Computed values

chalcopyrite MgSnAs2 (space group I-42d), electrons by HSE06 with spin–orbit coupling → highest power factor over relaxation time (with a coefficient of at least 100 microvolt per K, 600 K) 3.3 ×10¹⁰ W/(m K² s)
AgCu2SbS4 (space group I-42m), electrons by HSE06 with spin–orbit coupling → highest power factor over relaxation time (with a coefficient of at least 100 microvolt per K, 300 K) 1.4 ×10¹⁰ W/(m K² s), highest power factor over relaxation time (with a coefficient of at least 100 microvolt per K, 600 K) 8.8 ×10¹⁰ W/(m K² s)
BaAlNbO5 (space group C2/c), electrons by HSE06 with spin–orbit coupling → highest power factor over relaxation time (300 K) 25 ×10¹⁰ W/(m K² s), highest power factor over relaxation time (600 K) 49 ×10¹⁰ W/(m K² s), highest power factor over relaxation time (900 K) 68 ×10¹⁰ W/(m K² s)
CaO6Pb2U (space group No. 14), n-type carriers by HSE06 with spin–orbit coupling (remark: The electrons are so heavy that they may hop rather than move in bands, which the calculation assumes) → highest power factor over relaxation time (300 K) 5.1 ×10¹⁰ W/(m K² s), highest power factor over relaxation time (600 K) 5.0 ×10¹⁰ W/(m K² s), highest power factor over relaxation time (900 K) 4.1 ×10¹⁰ W/(m K² s)
paraelectric LiNbO3 (space group R-3c), holes by HSE06 with spin–orbit coupling → highest power factor over relaxation time (300 K) 24 ×10¹⁰ W/(m K² s), highest power factor over relaxation time (600 K) 46 ×10¹⁰ W/(m K² s), highest power factor over relaxation time (900 K) 60 ×10¹⁰ W/(m K² s)
ZrOSe (space group P213), electrons by HSE06 with spin–orbit coupling → highest power factor over relaxation time (300 K) 19 ×10¹⁰ W/(m K² s), highest power factor over relaxation time (600 K) 41 ×10¹⁰ W/(m K² s), highest power factor over relaxation time (900 K) 52 ×10¹⁰ W/(m K² s)
BaBe2(BO3)2 (space group Fddd), electrons by HSE06 with spin–orbit coupling → highest power factor over relaxation time (300 K) 6.8 ×10¹⁰ W/(m K² s), highest power factor over relaxation time (600 K) 21 ×10¹⁰ W/(m K² s), highest power factor over relaxation time (900 K) 35 ×10¹⁰ W/(m K² s)
Ag2Ga2S3Se (space group No. 5), mobile holes (h⁺) by HSE06 with spin–orbit coupling → highest power factor over relaxation time (300 K) 14 ×10¹⁰ W/(m K² s), highest power factor over relaxation time (600 K) 33 ×10¹⁰ W/(m K² s), highest power factor over relaxation time (900 K) 44 ×10¹⁰ W/(m K² s)
FO10Rb2ScSi4 (space group No. 87), mobile holes (h⁺) by HSE06 with spin–orbit coupling → highest power factor over relaxation time (300 K) 9.3 ×10¹⁰ W/(m K² s), highest power factor over relaxation time (600 K) 11 ×10¹⁰ W/(m K² s), highest power factor over relaxation time (900 K) 10 ×10¹⁰ W/(m K² s)
Ba(OH)Cl (space group Pnma), holes by r²SCAN with spin–orbit coupling → highest power factor over relaxation time (300 K) 20 ×10¹⁰ W/(m K² s), highest power factor over relaxation time (600 K) 23 ×10¹⁰ W/(m K² s), highest power factor over relaxation time (900 K) 21 ×10¹⁰ W/(m K² s)
Al2Os (space group No. 139), mobile holes (h⁺) by r²SCAN with spin–orbit coupling (remark: The undoped crystal's own electrons and holes change the coefficient by 10 μV/K or more up to 10¹⁸ per cm³ at 600 K and up to 10¹⁹ at 900 K, and the second set's often at heavier doping and lower temperature too. Those values hang on the gap, and on giving electrons and holes the same relaxation time. HSE06 gives these bands a gap of 1.05 eV) → highest power factor over relaxation time (300 K) 16 ×10¹⁰ W/(m K² s), highest power factor over relaxation time (600 K) 52 ×10¹⁰ W/(m K² s), highest power factor over relaxation time (900 K) 96 ×10¹⁰ W/(m K² s)
Ag2CaTe2 (space group No. 164), n-type carriers by r²SCAN with spin–orbit coupling → highest power factor over relaxation time (300 K) 1.6 ×10¹⁰ W/(m K² s), highest power factor over relaxation time (600 K) 4.4 ×10¹⁰ W/(m K² s), highest power factor over relaxation time (900 K) 13 ×10¹⁰ W/(m K² s)
potassium aluminium tetrafluoride (space group No. 11), mobile holes (h⁺) by r²SCAN with spin–orbit coupling (remark: The holes are so heavy that they may hop rather than move in bands, which the calculation assumes) → highest power factor over relaxation time (300 K) 16 ×10¹⁰ W/(m K² s), highest power factor over relaxation time (600 K) 16 ×10¹⁰ W/(m K² s), highest power factor over relaxation time (900 K) 16 ×10¹⁰ W/(m K² s)
GaO6SbSr2 (space group No. 225), mobile holes (h⁺) by HSE06 with spin–orbit coupling → highest power factor over relaxation time (300 K) 30 ×10¹⁰ W/(m K² s), highest power factor over relaxation time (600 K) 61 ×10¹⁰ W/(m K² s), highest power factor over relaxation time (900 K) 78 ×10¹⁰ W/(m K² s)
RhSiTa (space group No. 62), mobile holes (h⁺) by r²SCAN with spin–orbit coupling (remark: The undoped crystal's own electrons and holes change the coefficient by 10 μV/K or more up to 10²¹ per cm³ at 300 K, up to 10²¹ at 600 K and up to 10²¹ at 900 K, and the second set's often at heavier doping and lower temperature too. Those values hang on the overlap, and on giving electrons and holes the same relaxation time. HSE06 gives these bands no gap) → highest power factor over relaxation time (300 K) 1.0 ×10¹⁰ W/(m K² s), highest power factor over relaxation time (600 K) 1.1 ×10¹⁰ W/(m K² s), highest power factor over relaxation time (900 K) 0.84 ×10¹⁰ W/(m K² s)
Ba2InS5Y (space group No. 36), mobile holes (h⁺) by r²SCAN with spin–orbit coupling → highest power factor over relaxation time (with a coefficient of at least 100 microvolt per K, 300 K) 5.4 ×10¹⁰ W/(m K² s)